Calculated properties

Compound & Space group & System & Method & IP [eV] \\
\hline
3C-silicon carbide & F-43m & (110)-oriented surface, 15.4 Å thick hydrogen-passivated film & PBE0@PBE & 6.0 \\